| Formula | Method | Remark | Result |
|---|---|---|---|
| gas-phase reaction SbH2(OEt) → SbH + EtOH | r2SCAN-D4//PBE0-D3(BJ) | not checked against measurements | reaction enthalpy at 298 K 97.4 kJ/mol |
| protonolysis reaction MoCl5 + CH3CH(CH3)OH → Mo(CH3CH(CH3)O)Cl4 + HCl in the gas phase | ωB97M-V//ωB97X-D3(BJ) | this method missed its lab check on transition metals' reaction enthalpies | reaction enthalpy at 298 K -62.3 kJ/mol; Gibbs energy of reaction at 100 °C and 1 bar -50.9 kJ/mol; Gibbs energy of reaction at 200 °C and 1 bar -47.1 kJ/mol; Gibbs energy of reaction at 300 °C and 1 bar -43.3 kJ/mol; Gibbs energy of reaction at 400 °C and 1 bar -39.4 kJ/mol |